Computed values

| crystal | symmetry | case | functional | ionization energy [eV] |
|---|---|---|---|---|
| trigonal lithium hexafluoroplumbate(IV) | P-31m | (11-20)-oriented surface, d_slab = 7.6 Å | DFT-PBEsol | 7.83 |